DFT results

| crystal | space group | case | theory | remark | result |
|---|---|---|---|---|---|
| gas-phase oxidative addition Ir(EtCp) + CH4 → IrH(EtCp)(CH3) | - | - | ωB97X-D3(BJ) | - | transition-state entropy at 298 K and 1 bar (relative to the separated reactants, singlet path, step 2 of 2) -155.1 J/(mol K); zero-point contribution to the transition-state enthalpy (relative to the separated reactants, singlet path, step 2 of 2) -0.6 kJ/mol |
| amorphous Si3N4 with F and NH surface densities of 4.3 and 4.3 nm⁻², respectively | - | reaction aniline → NHPh* + H* (by N-H scission, opening one of the surface's Si-N bonds), 1.16 nm² surface unit cell | HSE06-D3(BJ)//r²SCAN+rVV10 | not checked against measurements; its edge-sharing tetrahedra may be unusually reactive; one patch of a glass that a learned potential made; the slab has a lower form | reaction energy (from the separated reactants to the adsorbed products) -1.32 eV |
| monoclinic O2Zr | P21/c | Cu substituting for Zr, charge +1, spin 1, about C1 symmetry, nucleus: Zr with 7 O at 2.07 to 2.19 Å, 4.46 Å from the atom with the most spin | DD-PBE0 on HSE06 geometries | hardly checked against measurements for such a metal; a lower, rearranged state exists; the isotropic part lacks core polarization | axial ⁹¹Zr hyperfine coupling b (A∥ = a + 2b) -0.23 MHz |
| atomic H adsorbed on Si-terminated tetragonal MoSi2(112) precovered with 4.8 Cl per nm² | - | 1.24 nm² cell | rev-vdW-DF2 | - | shortest bond from adsorbate H to surface Mo 1.76 Å; shortest bond from adsorbate H to surface Si 1.86 Å |